r2SCAN predicts that a neutral As vacancy in monoclinic In3AlP2As2 [C2] (cell size N_atoms = 32) has an avg. 1NN radial relaxation around the defect (+ outward, − inward) of -0.167 Å and a maximum host-atom displacement of 0.717 Å.